PtNi<sub>6</sub>AgAl<sub>8</sub> (space group Cmmm), neutral Ag antisite on the Ni site (Ag<sub>Ni</sub>) (site 3 of 3), supercell size: 32 atoms
functional: hybrid DFT (HSE06)
density of states within about 0.4 eV of the Fermi energy: 0.255 states/eV per atom